r2SCAN, with a core hole predicts that orthorhombic Bi2Se3 [Pnma] (element: Bi) has a mean Bi 4f7/2 binding energy with a core hole of 157.31 eV and a range of the Bi 4f7/2 binding energies over the sites of 0.02 eV.